- an N dangling bond (backed by three Ga) with added F near the interface of Si3N4 on the polar faces of Al0.25Ga0.75N, 1.0 Å into the Al0.25Ga0.75N from interface 2, the N face, (000-1), of Al0.25Ga0.75N against Si3N4: DFT (r2SCAN) (remark: one site in one model; the site was built around H, so may be tight; a lower structure may be missing; a nearby site is lower; a lower state of another sort isn't counted; not checked against measurements) binding energy (positive if bound) relative to interstitial F 6.0 Å into the Al0.25Ga0.75N (Fermi level at the VBM of Al0.25Ga0.75N) 1.98 eV